Relaxed structures from a DFT study of CH3O adsorbed on Rh(111) precovered with 11.9 F per nm²

They can include metastable forms and reference structures, such as a clean host or a free molecule. Learned potentials proposed many of the starting structures, and made any amorphous part.

A slab (CF12H3ORh64), relaxed in rev-vdW-DF2 with the first 32 atoms held:
81
Lattice="10.7803 0 0 -5.3901 9.336 0 0 0 22.5" pbc="T T F"
Rh 0 1.556 6
Rh 2.695 1.556 6
Rh 5.39 1.556 6
Rh 8.085 1.556 6
Rh -1.347 3.89 6
Rh 1.347 3.89 6
Rh 4.043 3.89 6
Rh 6.738 3.89 6
Rh -2.695 6.224 6
Rh 0 6.224 6
Rh 2.695 6.224 6
Rh 5.39 6.224 6
Rh -4.043 8.558 6
Rh -1.348 8.558 6
Rh 1.348 8.558 6
Rh 4.043 8.558 6
Rh 1.347 0.778 8.2
Rh 4.043 0.778 8.2
Rh 6.738 0.778 8.2
Rh 9.433 0.778 8.2
Rh 0 3.112 8.2
Rh 2.695 3.112 8.2
Rh 5.39 3.112 8.2
Rh 8.085 3.112 8.2
Rh -1.347 5.446 8.2
Rh 1.347 5.446 8.2
Rh 4.043 5.446 8.2
Rh 6.738 5.446 8.2
Rh -2.695 7.78 8.2
Rh 0 7.78 8.2
Rh 2.695 7.78 8.2
Rh 5.39 7.78 8.2
Rh -1.349 2.336 10.337
Rh -0.005 0.013 10.351
Rh 2.693 0.003 10.42
Rh 1.327 2.328 10.366
Rh 4.017 2.328 10.415
Rh 6.739 2.313 10.376
Rh -2.669 4.678 10.376
Rh -0.001 4.671 10.416
Rh 2.672 4.659 10.405
Rh 5.394 4.67 10.403
Rh -4.039 7.023 10.396
Rh -1.337 7.014 10.405
Rh 1.34 7.003 10.402
Rh 4.034 7.017 10.393
Rh -0.008 9.328 10.406
Rh 2.69 9.334 10.406
Rh 5.401 1.549 12.537
Rh 8.043 1.545 12.524
Rh -0.036 1.552 12.485
Rh -1.366 3.93 12.529
Rh 6.754 3.887 12.484
Rh -2.689 6.23 12.533
Rh 2.696 6.238 12.529
Rh 5.415 6.188 12.535
Rh -4.023 8.54 12.536
Rh 4.01 8.541 12.528
Rh 2.709 1.526 12.592
Rh 1.334 3.928 12.579
Rh 4.14 3.923 12.609
Rh 0.006 6.235 12.562
Rh -1.336 8.556 12.561
Rh 1.34 8.552 12.557
O 2.761 3.156 13.896
F 9.372 0.752 14.079
F 7.939 3.206 14.091
F -0.01 3.292 14.123
F 5.371 7.689 14.069
F 1.611 0.613 14.155
F 5.146 4.777 14.216
F 5.387 1.765 14.437
F -2.894 6.133 14.419
F -0.014 6.098 14.449
F 2.79 6.166 14.43
F -1.408 8.602 14.449
F 1.481 8.659 14.44
C 2.776 3.172 15.355
H 3.687 2.647 15.668
H 1.868 2.653 15.687
H 2.778 4.228 15.658

A slab (CF12H3ORh64), relaxed in rev-vdW-DF2 with the first 32 atoms held:
81
Lattice="10.7803 0 0 -5.3901 9.336 0 0 0 22.5" pbc="T T F"
Rh 0 1.556 6
Rh 2.695 1.556 6
Rh 5.39 1.556 6
Rh 8.085 1.556 6
Rh -1.347 3.89 6
Rh 1.347 3.89 6
Rh 4.043 3.89 6
Rh 6.738 3.89 6
Rh -2.695 6.224 6
Rh 0 6.224 6
Rh 2.695 6.224 6
Rh 5.39 6.224 6
Rh -4.043 8.558 6
Rh -1.348 8.558 6
Rh 1.348 8.558 6
Rh 4.043 8.558 6
Rh 1.347 0.778 8.2
Rh 4.043 0.778 8.2
Rh 6.738 0.778 8.2
Rh 9.433 0.778 8.2
Rh 0 3.112 8.2
Rh 2.695 3.112 8.2
Rh 5.39 3.112 8.2
Rh 8.085 3.112 8.2
Rh -1.347 5.446 8.2
Rh 1.347 5.446 8.2
Rh 4.043 5.446 8.2
Rh 6.738 5.446 8.2
Rh -2.695 7.78 8.2
Rh 0 7.78 8.2
Rh 2.695 7.78 8.2
Rh 5.39 7.78 8.2
Rh 8.08 4.669 10.34
Rh 0.013 0.026 10.378
Rh 2.707 0.009 10.399
Rh 5.381 0.005 10.402
Rh 8.068 0.023 10.38
Rh 1.365 2.342 10.387
Rh 4.051 2.329 10.405
Rh 6.744 2.341 10.434
Rh -1.353 2.35 10.36
Rh -0.02 4.655 10.37
Rh 2.682 4.655 10.402
Rh 5.399 4.655 10.402
Rh -4.035 7.002 10.398
Rh -1.353 7.001 10.411
Rh 1.336 6.99 10.395
Rh 4.04 7.006 10.411
Rh 0.045 1.55 12.504
Rh 1.354 3.842 12.546
Rh -1.364 3.892 12.524
Rh 4.045 3.879 12.534
Rh -2.707 6.281 12.529
Rh 0.008 6.251 12.517
Rh 5.346 6.284 12.542
Rh 1.336 8.547 12.526
Rh -4.047 8.572 12.53
Rh 4.056 8.578 12.494
Rh 2.707 1.547 12.553
Rh 5.373 1.538 12.565
Rh 8.073 1.474 12.61
Rh 6.688 3.882 12.582
Rh 2.728 6.251 12.559
Rh -1.35 8.564 12.556
O 8.041 3.062 13.919
F 1.41 5.439 14.064
F 6.634 5.47 14.093
F -1.347 5.574 14.098
F 9.1 0.458 14.177
F 0.223 2.797 14.166
F 4.018 6.705 14.175
F 2.636 1.577 14.438
F 4.04 3.993 14.426
F -1.389 8.4 14.438
F 1.398 8.355 14.415
F -4.275 8.486 14.418
F 5.525 1.603 14.459
C 8.067 3.057 15.372
H 7.184 2.496 15.706
H 9.002 2.569 15.677
H 8.033 4.104 15.699

A slab (CF12H3ORh64), relaxed in rev-vdW-DF2 with the first 32 atoms held:
81
Lattice="10.7803 0 0 -5.3901 9.336 0 0 0 22.5" pbc="T T F"
Rh 0 1.556 6
Rh 2.695 1.556 6
Rh 5.39 1.556 6
Rh 8.085 1.556 6
Rh -1.347 3.89 6
Rh 1.347 3.89 6
Rh 4.043 3.89 6
Rh 6.738 3.89 6
Rh -2.695 6.224 6
Rh 0 6.224 6
Rh 2.695 6.224 6
Rh 5.39 6.224 6
Rh -4.043 8.558 6
Rh -1.348 8.558 6
Rh 1.348 8.558 6
Rh 4.043 8.558 6
Rh 1.347 0.778 8.2
Rh 4.043 0.778 8.2
Rh 6.738 0.778 8.2
Rh 9.433 0.778 8.2
Rh 0 3.112 8.2
Rh 2.695 3.112 8.2
Rh 5.39 3.112 8.2
Rh 8.085 3.112 8.2
Rh -1.347 5.446 8.2
Rh 1.347 5.446 8.2
Rh 4.043 5.446 8.2
Rh 6.738 5.446 8.2
Rh -2.695 7.78 8.2
Rh 0 7.78 8.2
Rh 2.695 7.78 8.2
Rh 5.39 7.78 8.2
Rh 2.691 0.009 10.346
Rh 4.032 2.331 10.348
Rh 5.393 0.003 10.405
Rh 10.775 0.004 10.418
Rh -1.33 2.322 10.409
Rh 1.357 2.328 10.36
Rh 6.728 2.321 10.391
Rh 0.015 4.655 10.412
Rh 2.69 4.667 10.421
Rh 5.37 4.665 10.394
Rh 8.081 4.671 10.405
Rh -1.333 7.02 10.375
Rh 1.357 7.004 10.406
Rh 4.028 7.008 10.402
Rh 6.718 7.025 10.376
Rh 2.697 9.33 10.406
Rh 2.712 1.543 12.486
Rh 5.417 1.537 12.528
Rh 8.074 1.55 12.53
Rh 4.056 3.921 12.53
Rh 6.76 3.924 12.53
Rh -2.698 6.234 12.489
Rh -0.002 6.241 12.532
Rh 5.389 6.226 12.528
Rh -4.062 8.527 12.528
Rh -1.321 8.536 12.519
Rh -0.024 1.522 12.582
Rh 1.358 3.928 12.581
Rh -1.426 3.953 12.616
Rh 2.693 6.236 12.563
Rh 1.353 8.555 12.558
Rh 4.031 8.553 12.563
O -0.071 3.153 13.904
F 1.166 0.654 14.132
F 4.108 0.722 14.084
F 5.476 3.163 14.071
F 2.707 3.341 14.13
F -2.724 7.607 14.09
F 8.134 4.437 14.223
F 8.074 1.688 14.431
F -0.184 6.138 14.432
F 5.552 6.119 14.415
F 1.196 8.632 14.44
F 4.131 8.614 14.449
F 2.675 6.122 14.45
C -0.097 3.163 15.362
H -1.015 2.644 15.666
H 0.804 2.633 15.697
H -0.091 4.216 15.673

A slab (CF12H3ORh64), relaxed in rev-vdW-DF2 with the first 32 atoms held:
81
Lattice="10.7803 0 0 -5.3901 9.336 0 0 0 22.5" pbc="T T F"
Rh 0 1.556 6
Rh 2.695 1.556 6
Rh 5.39 1.556 6
Rh 8.085 1.556 6
Rh -1.347 3.89 6
Rh 1.347 3.89 6
Rh 4.043 3.89 6
Rh 6.738 3.89 6
Rh -2.695 6.224 6
Rh 0 6.224 6
Rh 2.695 6.224 6
Rh 5.39 6.224 6
Rh -4.043 8.558 6
Rh -1.348 8.558 6
Rh 1.348 8.558 6
Rh 4.043 8.558 6
Rh 1.347 0.778 8.2
Rh 4.043 0.778 8.2
Rh 6.738 0.778 8.2
Rh 9.433 0.778 8.2
Rh 0 3.112 8.2
Rh 2.695 3.112 8.2
Rh 5.39 3.112 8.2
Rh 8.085 3.112 8.2
Rh -1.347 5.446 8.2
Rh 1.347 5.446 8.2
Rh 4.043 5.446 8.2
Rh 6.738 5.446 8.2
Rh -2.695 7.78 8.2
Rh 0 7.78 8.2
Rh 2.695 7.78 8.2
Rh 5.39 7.78 8.2
Rh 9.429 2.334 10.339
Rh -0.003 0.013 10.351
Rh 2.696 0.001 10.419
Rh 8.077 0.004 10.407
Rh 1.328 2.325 10.365
Rh 4.017 2.32 10.41
Rh 6.739 2.32 10.392
Rh -2.678 4.668 10.392
Rh -0.001 4.666 10.42
Rh 2.678 4.654 10.409
Rh 5.392 4.67 10.403
Rh -4.025 7.026 10.377
Rh -1.333 7.008 10.406
Rh 1.338 7.003 10.402
Rh 4.028 7.021 10.376
Rh -0.007 9.329 10.406
Rh -0.032 1.545 12.486
Rh 5.399 1.546 12.534
Rh 8.048 1.536 12.535
Rh -1.363 3.926 12.53
Rh 6.719 3.924 12.524
Rh -2.688 6.228 12.531
Rh 2.701 6.238 12.53
Rh 5.399 6.231 12.491
Rh -4.022 8.532 12.535
Rh 4.017 8.531 12.518
Rh 2.707 1.517 12.592
Rh 1.345 3.924 12.576
Rh 4.126 3.949 12.611
Rh 0.01 6.231 12.563
Rh -1.336 8.551 12.562
Rh 1.341 8.55 12.557
O 2.763 3.152 13.898
F 9.384 0.722 14.079
F 7.996 3.148 14.073
F -0.004 3.285 14.117
F 5.395 7.614 14.088
F 1.603 0.608 14.158
F 5.34 4.451 14.218
F 5.382 1.688 14.434
F -2.883 6.115 14.416
F 2.864 6.135 14.431
F -1.416 8.586 14.45
F 1.493 8.635 14.44
F 0.007 6.091 14.451
C 2.782 3.161 15.356
H 1.875 2.642 15.688
H 3.693 2.63 15.662
H 2.79 4.214 15.667

A slab (CF12H3ORh64), relaxed in rev-vdW-DF2 with the first 32 atoms held:
81
Lattice="10.7803 0 0 -5.3901 9.336 0 0 0 22.5" pbc="T T F"
Rh 0 1.556 6
Rh 2.695 1.556 6
Rh 5.39 1.556 6
Rh 8.085 1.556 6
Rh -1.347 3.89 6
Rh 1.347 3.89 6
Rh 4.043 3.89 6
Rh 6.738 3.89 6
Rh -2.695 6.224 6
Rh 0 6.224 6
Rh 2.695 6.224 6
Rh 5.39 6.224 6
Rh -4.043 8.558 6
Rh -1.348 8.558 6
Rh 1.348 8.558 6
Rh 4.043 8.558 6
Rh 1.347 0.778 8.2
Rh 4.043 0.778 8.2
Rh 6.738 0.778 8.2
Rh 9.433 0.778 8.2
Rh 0 3.112 8.2
Rh 2.695 3.112 8.2
Rh 5.39 3.112 8.2
Rh 8.085 3.112 8.2
Rh -1.347 5.446 8.2
Rh 1.347 5.446 8.2
Rh 4.043 5.446 8.2
Rh 6.738 5.446 8.2
Rh -2.695 7.78 8.2
Rh 0 7.78 8.2
Rh 2.695 7.78 8.2
Rh 5.39 7.78 8.2
Rh -1.351 2.342 10.345
Rh -0.012 4.667 10.349
Rh 0.006 0.015 10.391
Rh 2.701 0.003 10.406
Rh 5.378 0.011 10.402
Rh 8.077 0.019 10.394
Rh 1.346 2.331 10.406
Rh 4.046 2.325 10.406
Rh 6.736 2.339 10.42
Rh 2.686 4.647 10.375
Rh -2.685 4.664 10.36
Rh 5.408 4.662 10.411
Rh -4.024 6.993 10.41
Rh -1.354 7.006 10.418
Rh 1.317 7.007 10.377
Rh 4.038 7.004 10.405
Rh 0.029 1.543 12.527
Rh 8.065 1.53 12.527
Rh -1.328 3.882 12.486
Rh 1.38 3.88 12.52
Rh 4.026 3.886 12.531
Rh 2.683 6.223 12.489
Rh 0.013 6.257 12.53
Rh 4.024 8.522 12.53
Rh -4.043 8.573 12.53
Rh 1.344 8.559 12.528
Rh 2.7 1.555 12.558
Rh 5.38 1.555 12.563
Rh 6.708 3.866 12.576
Rh -2.674 6.263 12.588
Rh 5.296 6.262 12.616
Rh -1.349 8.575 12.562
O 6.667 5.489 13.904
F 9.431 0.683 14.07
F 7.921 3.009 14.12
F 0.078 3.092 14.084
F 1.486 5.555 14.09
F -1.329 5.71 14.145
F 4.266 7.078 14.223
F 5.482 1.638 14.45
F 2.554 1.655 14.439
F 4.024 4.097 14.431
F -4.161 8.504 14.431
F -1.35 8.476 14.449
F 1.52 8.473 14.416
C 6.645 5.506 15.361
H 5.725 4.992 15.67
H 7.544 4.974 15.697
H 6.655 6.561 15.667
